Computed values

At the PBE+D3(BJ) level, As2S3 [C2/m, No. 12] shows a mean distance from the As site to its first shell of neighbours of 2.499 Å. At the DFT-r2SCAN level, GaB2As3 [P3m1, No. 156] (remark: doubtful: the result may have an error that comes from the set-up or the analysis) shows a mean distance from the As site to its first shell of neighbours of 2.184 Å.